First-principles data

[DFT-r2SCAN] Ag7 Ga2 Mg3 (I4/mmm, tetragonal): D(E_F) = 0.25 per eV per atom
[DFT-r2SCAN] Pd2Bi2Te (Cmc21): D(E_F) = 0.39 per eV per atom
[DFT-r2SCAN] Ca6 N2 Si5 (Pmmn, orthorhombic): D(E_F) = 0.12 per eV per atom
[DFT-r2SCAN] Cu1 Pd6 Sb2 (C2/m, monoclinic): D(E_F) = 0.38 per eV per atom
[r2SCAN+rVV10] C1 Ta2 Te2 (R-3m, rhombohedral): D(E_F) = 0.21 per eV per atom
[DFT-r2SCAN] C3 Ge3 Ta2 Y4 (C2/c, monoclinic): D(E_F) = 0.32 per eV per atom
[DFT-r2SCAN] Al1 Pt9 Zr2 (P4/mmm, tetragonal): D(E_F) = 0.32 per eV per atom
[DFT-r2SCAN] Ge2 Mn1 Pd7 (I4/mmm, tetragonal): D(E_F) = 0.33 per eV per atom
[DFT-r2SCAN] Ta4Pt5Zn (P4/mmm): D(E_F) = 0.37 per eV per atom
[DFT-r2SCAN] Ca1 Cu10 Sr1 (Pmmm, orthorhombic): D(E_F) = 0.39 per eV per atom
[DFT-r2SCAN] Mo3 Ta4 W1 (Pmmm, orthorhombic): D(E_F) = 0.67 per eV per atom
[r2SCAN+rVV10] As2 Cr1 Fr2 (Ibam, orthorhombic): D(E_F) = 0.67 per eV per atom
[DFT-r2SCAN] antiperovskite Mn3IrN (Pm-3m): D(E_F) = 0.31 per eV per atom
[DFT-r2SCAN] Al1 Pt5 Zn4 (P4/mmm, tetragonal): D(E_F) = 0.21 per eV per atom
[DFT-r2SCAN] B2 ErMg: D(E_F) = 1.15 per eV per atom
[DFT-r2SCAN] Al1 Ge1 Ta4 (P4/mcc, tetragonal): D(E_F) = 0.51 per eV per atom
[DFT-r2SCAN] Au1 Sc3 Si3 (C2/m, monoclinic): D(E_F) = 0.45 per eV per atom
[r2SCAN+U] Cl6 Cr1 Li1 Na1 (P312, trigonal): D(E_F) = 0.60 per eV per atom
[DFT-r2SCAN] Cs1 Pt1 Sn2 (Cmcm, orthorhombic): D(E_F) = 0.43 per eV per atom
[DFT-r2SCAN] La6Pt13In4 (Im-3m): D(E_F) = 0.43 per eV per atom
[r2SCAN+rVV10] Pt1 Sn1 Te4 (P2/m, monoclinic): D(E_F) = 0.23 per eV per atom
[DFT-r2SCAN] Co1 La6 Ru2 (P21/c, monoclinic): D(E_F) = 0.79 per eV per atom
[DFT-r2SCAN] Ca1 Pt5 (P6/mmm, hexagonal): D(E_F) = 0.52 per eV per atom
[r2SCAN+rVV10] PdSnBi (F-43m): D(E_F) = 0.63 per eV per atom
[DFT-r2SCAN] Al6 Sc2 Zr1 (P6/mmm, hexagonal): D(E_F) = 0.30 per eV per atom
[DFT-r2SCAN] CaYNi2Ge4 (Amm2): D(E_F) = 0.34 per eV per atom
[r2SCAN+rVV10] Ge1 P1 (R-3m, rhombohedral): D(E_F) = 0.032 per eV per atom
[DFT-r2SCAN] Ca2 Ga1 Ir4 P3 (P-4m2, tetragonal): D(E_F) = 0.27 per eV per atom
[DFT-r2SCAN] Al1 La1 Zn2 (Amm2, orthorhombic): D(E_F) = 0.30 per eV per atom
[DFT-r2SCAN] Co1 In1 Pt1 Zr1 (F-43m, cubic): D(E_F) = 0.27 per eV per atom
[DFT-r2SCAN] Ru1 Ta3 (Pm-3n, cubic): D(E_F) = 0.64 per eV per atom
[DFT-r2SCAN] Au1 La2 Pt1 Zn4 (Amm2, orthorhombic): D(E_F) = 0.50 per eV per atom